Calculated properties

compound & system & method & remark & result \\
\hline
clean m-ZrO$_2$(001) & surface O atom (bonded to H and 2 Zr; donating an H bond to O; 0.1 Å above the adsorbate-free surface's top heavy atom) beside reacted EtOH (split into C2H5O (on Zr) and H (on O)), adsorption density 0.93 nm⁻² & r²SCAN on r²SCAN+rVV10 geometries & the surface is metastable, as it has a lower form; other products may be lower & O Bader charge (ground state) -1.36 e; q$_{Bader}$(O) with the core hole (hole charge included) -0.84 e \\
clean m-HfO$_2$(001) & surface O atom (bonded to 2 Hf, and to O of the adsorbate; 0.3 Å below the adsorbate-free surface's top heavy atom) beside adsorbed atomic O, adsorption density 0.95 nm⁻² & r²SCAN on r²SCAN+rVV10 geometries & the surface is metastable, as it has a lower form; less sure, as electrons probably drifted into a level that the hole pulls down & q$_{Bader}$(O) with the core hole (hole charge included) -0.41 e \\
α-cristobalite SiO$_2$(101) with 4.9 Q³ silanols/nm² & surface O atom (bonded to H and Si, and to Sr of the adsorbate; 0.1 Å above the adsorbate-free surface's top heavy atom; one of 2 alike) beside intact adsorbed SrCp2, adsorption density 0.61 nm⁻² & r²SCAN on r²SCAN+rVV10 geometries & - & O Bader charge (ground state) -1.50 e; q$_{Bader}$(O) with the core hole (hole charge included) -1.01 e \\
hydroxylated hexagonal La$_2$O$_3$(0001) surface at a coverage of 10.0 OH nm⁻² & surface O atom (bonded to H and 2 La, and to Hf of the adsorbate; 0.1 Å below the adsorbate-free surface's top heavy atom) beside the adsorbed product of the step O-Hf(C5H5)(NMe2)2* + H2O → O-Hf(C5H5)(NMe2)(OH)* + HNMe2 (earlier: HfCp(NMe2)3 binds at O-H and loses NMe2 as HNMe2), adsorption density 0.83 nm⁻² & r²SCAN on r²SCAN+rVV10 geometries & one of several forms of this termination; the surface is metastable, as it has a lower form; the product may have lower forms; a little less sure, as it converged slowly & q$_{Bader}$(O) with the core hole (hole charge included) -0.86 e \\
sapphire (Al$_2$O$_3$) & lanthanum-for-aluminum substitution neighboring a vacancy on the aluminum sublattice (La$_{\mathrm{Al}}$–V$_{\mathrm{Al}}$), defect charge of -3 & DFT (r2SCAN) & - & Q_O (Bader, single atom at r = 4.4 Å from the defect centre) -1.65 e; Q_O (Bader, single atom at r = 4.5 Å from the defect centre) -1.64 e; Q_O (Bader, single atom at r = 4.7 Å from the defect centre) -1.61 e; Q_Al (Bader, single atom at r = 5.1 Å from the defect centre) 2.51 e \\